Simulation summary

- 4H-SiC, substitutional Pd impurity at the Si site (Pd(Si)), 4H phase, h site of the Si sublattice, -1 charge state, spin moment 3 μB, excluding scattering by free carriers, isotropic average: r2SCAN + T-matrix and Boltzmann transport (remark: this method missed its lab check on dopants that give free carriers; the defect's scattering is probably a little low; leaves out scattering by the defect's spin or reorientation; rough, as it's largely extrapolated to long waves) lattice thermal conductivity κL (300 K, 1e21 defects/cm³) 56.1 W/mK